According to r2SCAN+rVV10, a (101) slab of Ba₃AlO₃NH₂ in Cmce has an ionization energy (IE) calculated with a semilocal XC functional of 2.67 eV and a CBM depth below vacuum (semi-local functional) of -0.92 eV. At the r2SCAN+rVV10 level, a (100) slab of Ba₂(PO₄)I in Pbca shows an ionization energy (IE) calculated with a semilocal XC functional of 7.44 eV and a CBM depth below vacuum (semi-local functional) of 2.52 eV. At the r2SCAN+rVV10 level, the (001) surface of LaTh2ON3 in Pnma shows an ionization energy (IE) calculated with a semilocal XC functional of 2.90 eV and a CBM depth below vacuum (semi-local functional) of 1.63 eV. At the r²SCAN level, a (110) slab of BaAlGeN₃ in Pmc2₁ shows an ionization energy (IE) calculated with a semilocal XC functional of 2.60 eV and a CBM depth below vacuum (semi-local functional) of -0.06 eV. At the r2SCAN+rVV10 level, a (001) slab of V₂Mo₂O₁₁ (vanadium molybdenum oxide) in C2/m shows an ionization energy (IE) calculated with a semilocal XC functional of 8.21 eV and a CBM depth below vacuum (semi-local functional) of 7.26 eV. At the r2SCAN+rVV10 level, the (001) surface of MgZn3(SeH)Se3Cl in P21/m shows an ionization energy (IE) calculated with a semilocal XC functional of 6.18 eV and a CBM depth below vacuum (semi-local functional) of 3.75 eV. At the r2SCAN+rVV10 level, a (100) slab of CrMoO₆ (chromium molybdenum oxide) in P2₁/m shows an ionization energy (IE) calculated with a semilocal XC functional of 8.85 eV and a CBM depth below vacuum (semi-local functional) of 7.09 eV. At the r2SCAN+U+rVV10 level, the (010) surface of Ni2(Se2O7)(SeO4) in Amm2 shows an ionization energy (IE) calculated with a semilocal XC functional of 9.10 eV and a CBM depth below vacuum (semi-local functional) of 6.04 eV. At the r²SCAN level, a (101̄0) slab of TlF₂ (thallium fluoride) in P6₃mc (remark: about 0.7 eV less on a face of like energy; the crystal distorts in a learned potential) shows an ionization energy (IE) calculated with a semilocal XC functional of 6.87 eV and a CBM depth below vacuum (semi-local functional) of 5.23 eV. At the r2SCAN+rVV10 level, a (001) slab of Hg₃(HF)₂(OH)₃F₃ in P2₁ shows an ionization energy (IE) calculated with a semilocal XC functional of 8.42 eV and a CBM depth below vacuum (semi-local functional) of 6.35 eV. At the r²SCAN level, a (101̄) slab of LaSiO₂N in C2/c shows an ionization energy (IE) calculated with a semilocal XC functional of 5.94 eV and a CBM depth below vacuum (semi-local functional) of 1.72 eV. According to r²SCAN, a (0001) slab of CsLaTh₂O₆ (cesium lanthanum thorium oxide) in P3̄m1 has an ionization energy (IE) calculated with a semilocal XC functional of 1.73 eV and a CBM depth below vacuum (semi-local functional) of -1.47 eV. At the r2SCAN+rVV10 level, a (110) slab of Cs₄AuI₃ (cesium gold iodide) in P4/mmm (against: Si) shows an ionization energy (IE) calculated with a semilocal XC functional of 4.86 eV and a CBM depth below vacuum (semi-local functional) of 1.77 eV. According to r2SCAN+rVV10, the (001) surface of K2AgNbS4 in Fddd (against: InP) (remark: about 0.7 eV less on a face of like energy) has an ionization energy (IE) calculated with a semilocal XC functional of 5.14 eV and a CBM depth below vacuum (semi-local functional) of 2.74 eV. According to r²SCAN, the (001) surface of RbMo3O9 in C2 (atoms: as cut) has an ionization energy (IE) calculated with a semilocal XC functional of 3.00 eV and a CBM depth below vacuum (semi-local functional) of 1.42 eV. At the r²SCAN level, a (0001) slab of KBa₂PCl₂ in P6₃/mmc shows an ionization energy (IE) calculated with a semilocal XC functional of 1.10 eV and a CBM depth below vacuum (semi-local functional) of -0.56 eV. At the r2SCAN+rVV10 level, a (010) slab of GaTi₂VO₈ (gallium titanium vanadium oxide) in Cmce shows an ionization energy (IE) calculated with a semilocal XC functional of 7.50 eV and a CBM depth below vacuum (semi-local functional) of 6.12 eV. According to r²SCAN, a (001) slab of LaMg₂TaO₆ (lanthanum magnesium tantalum oxide) in P4₂/n (against: GaAs) (remark: about 1.8 eV more on a face of like energy) has an ionization energy (IE) calculated with a semilocal XC functional of 5.42 eV and a CBM depth below vacuum (semi-local functional) of 0.98 eV. According to r2SCAN+rVV10, a (101̄) slab of Na₆SrCaBi₂O₁₀ in C2 (against: water) (remark: a learned potential puts a cut that couldn't be used 0.16 J/m² lower) has an ionization energy (IE) calculated with a semilocal XC functional of 5.10 eV and a CBM depth below vacuum (semi-local functional) of 3.19 eV. According to r2SCAN+rVV10, a (001) slab of V₂W₃O₁₄ (vanadium tungsten oxide) in P1 has an ionization energy (IE) calculated with a semilocal XC functional of 9.05 eV and a CBM depth below vacuum (semi-local functional) of 7.02 eV. At the r²SCAN level, a (130) slab of MgAl₂O₄ (magnesium aluminum oxide) in Cmcm (against: GaN) shows an ionization energy (IE) calculated with a semilocal XC functional of 5.85 eV and a CBM depth below vacuum (semi-local functional) of -0.37 eV. According to r2SCAN+rVV10, a (0001) slab of B₆PoO₁₂ in R3̄ has an ionization energy (IE) calculated with a semilocal XC functional of 8.40 eV and a CBM depth below vacuum (semi-local functional) of 5.93 eV. At the r2SCAN+rVV10 level, a (010) slab of Ra₂PO₂N₂H in Pnma shows an ionization energy (IE) calculated with a semilocal XC functional of 3.99 eV and a CBM depth below vacuum (semi-local functional) of 0.40 eV. According to r2SCAN+rVV10, the (010) surface of LiIn2AsTeSe in Imm2 (against: TiO2) has an ionization energy (IE) calculated with a semilocal XC functional of 5.29 eV and a CBM depth below vacuum (semi-local functional) of 4.55 eV. At the r2SCAN+rVV10 level, a (100) slab of PbMgGa₂O₄(OH)₄ in P1̄ shows an ionization energy (IE) calculated with a semilocal XC functional of 7.57 eV and a CBM depth below vacuum (semi-local functional) of 5.09 eV. At the r2SCAN+rVV10 level, a (001) slab of CsBaTaO₄ (cesium barium tantalum oxide) in P4/nmm shows an ionization energy (IE) calculated with a semilocal XC functional of 3.34 eV and a CBM depth below vacuum (semi-local functional) of 0.77 eV. At the r²SCAN level, the (110) surface of Ba(N3)2 in Fddd shows an ionization energy (IE) calculated with a semilocal XC functional of 6.44 eV and a CBM depth below vacuum (semi-local functional) of 2.30 eV. At the r2SCAN+rVV10 level, a (022̄1) slab of Rb₆Na₄Cu₂BiSb₃ in R3̄m shows an ionization energy (IE) calculated with a semilocal XC functional of 1.78 eV and a CBM depth below vacuum (semi-local functional) of 0.65 eV. According to r2SCAN+rVV10, a (0001) slab of LiTiIO₆ in R3̄ has an ionization energy (IE) calculated with a semilocal XC functional of 9.12 eV and a CBM depth below vacuum (semi-local functional) of 6.32 eV. According to r2SCAN+rVV10, a (001) slab of Li₂(NH₃)₂AsH in P1 (remark: from the mean of two unlike faces) has an ionization energy (IE) calculated with a semilocal XC functional of 3.12 eV and a CBM depth below vacuum (semi-local functional) of 0.73 eV. At the r2SCAN+rVV10 level, a (0001) slab of HgSb₂O₆ in P3̄1m shows an ionization energy (IE) calculated with a semilocal XC functional of 7.52 eV and a CBM depth below vacuum (semi-local functional) of 6.35 eV. According to r²SCAN, a (100) slab of NdTaO₄ (neodymium tantalate) in P2₁/c (remark: about 1.2 eV more on a face of like energy; 4f levels left out) has an ionization energy (IE) calculated with a semilocal XC functional of 5.97 eV and a CBM depth below vacuum (semi-local functional) of 1.84 eV.